compound; space group; system; method; volume [Å3/atom]
Pb₂SSe; R3̄m; 1 + 1 superlattice; DFT (r2SCAN); 28.0
FMoTe₂; R3̄m; -; PET-MAD-S 1.6 (machine-learned potential); 23.7